Cu2HgSnTe4 (space group I-42m) by DFT-r2SCAN -> density 6.56 g/cm³, energy above competing phases 0 meV/atom, cohesive energy 2.76 eV/atom [experiment: density 6.66 g/cm³ (tetragonal, directly measured, not X-ray)]
Ga24WB7N32 (space group P1) by DFT-r2SCAN -> density 5.94 g/cm³, cohesive energy 4.81 eV/atom
Sr5Sn3 (space group I4/mcm) by DFT-r2SCAN -> density 4.33 g/cm³, energy above competing phases 4 meV/atom, cohesive energy 3.10 eV/atom, states at Fermi level 0.17 per eV per atom
magnesium hexafluorotitanate (MgTiF6) (space group R-3) by DFT-r2SCAN -> density 2.93 g/cm³, energy above competing phases -63 meV/atom, cohesive energy 5.22 eV/atom
RbNaSmTaO5 (space group P4/nmm) by DFT-r2SCAN -> density 6.35 g/cm³, energy above competing phases -32 meV/atom
NaSnO(AsO4) (space group C2/c) by r²SCAN+rVV10 -> density 4.90 g/cm³, energy above competing phases -15 meV/atom, cohesive energy 4.54 eV/atom
ZrV3O9 (space group Cc) by r²SCAN+U -> density 3.58 g/cm³, energy above competing phases 90 meV/atom
LiCoAs (space group P4/nmm) by r²SCAN+rVV10 -> density 5.64 g/cm³, energy above competing phases 9 meV/atom, cohesive energy 3.68 eV/atom, states at Fermi level 0.59 per eV per atom
Mo11OsSi24 (space group P1) by DFT-r2SCAN -> density 6.66 g/cm³, energy above competing phases 86 meV/atom, cohesive energy 5.44 eV/atom
Ag3P11 (space group Cm) by DFT-r2SCAN -> density 3.84 g/cm³, energy above competing phases -6 meV/atom, cohesive energy 3.33 eV/atom [experiment: density 3.88 g/cm³ (monoclinic, X-ray density, X-ray diffraction)]
Cs24Pr7YO24 (space group Cm) by r²SCAN0 -> density 4.90 g/cm³, energy above competing phases 65 meV/atom
Ag2HgSnTe3S (space group Cm) by DFT-r2SCAN -> density 6.29 g/cm³, energy above competing phases 27 meV/atom, cohesive energy 2.59 eV/atom
YFeSi2 (space group Cmcm) by DFT-r2SCAN -> density 4.98 g/cm³, energy above competing phases 27 meV/atom, cohesive energy 5.13 eV/atom, states at Fermi level 0.30 per eV per atom
SmCuGe (space group P6_3/mmc) by DFT-r2SCAN -> density 7.92 g/cm³, energy above competing phases -66 meV/atom, states at Fermi level 0.29 per eV per atom
zinc-blende GaAs (space group F-43m) by r²SCAN+rVV10 -> density 5.34 g/cm³, cohesive energy 3.49 eV/atom [experiment: density 5.32 g/cm³ (semi-insulating), cohesive energy 3.26 eV per atom (bulk 3D crystal)]
SrAuGa (space group P2_13) by r²SCAN+rVV10 -> density 7.62 g/cm³, energy above competing phases 38 meV/atom, cohesive energy 3.61 eV/atom, states at Fermi level 0.23 per eV per atom
KInSe2 (space group Fdd2) by r²SCAN+rVV10 -> density 4.13 g/cm³, cohesive energy 3.31 eV/atom
Sr6ScAl(BO3)6 (space group R-3) by DFT-r2SCAN -> density 4.19 g/cm³, energy above competing phases -17 meV/atom, cohesive energy 6.48 eV/atom
Ce2Ir12Si7 (space group P-6) by DFT-r2SCAN -> density 14.54 g/cm³, energy above competing phases 8 meV/atom, cohesive energy 6.89 eV/atom, states at Fermi level 0.25 per eV per atom
BaAg2O2 (space group I4_1/amd) by DFT-r2SCAN -> density 6.90 g/cm³, energy above competing phases 17 meV/atom, cohesive energy 3.97 eV/atom
BaAg2SiTe4 (space group I222) by r²SCAN+rVV10 -> density 5.85 g/cm³, energy above competing phases 12 meV/atom, cohesive energy 3.52 eV/atom
Pt7InGe2 (space group I4/mmm) by DFT-r2SCAN -> density 16.47 g/cm³, energy above competing phases 4 meV/atom, cohesive energy 5.43 eV/atom, states at Fermi level 0.34 per eV per atom
La3Cu3Bi4 (space group I-43d) by r²SCAN+rVV10 -> density 9.50 g/cm³, energy above competing phases 9 meV/atom, cohesive energy 4.29 eV/atom
α-tantalum hemicarbide (space group P-3m1) by DFT-r2SCAN -> density 14.99 g/cm³, cohesive energy 8.54 eV/atom, states at Fermi level 0.209 per eV per atom [experiment: density 14.9 g/cm³ (X-ray density); Ta2C (hexagonal): cohesive energy 8.58 eV per atom (atomization energy from thermochemical data at 298 K)]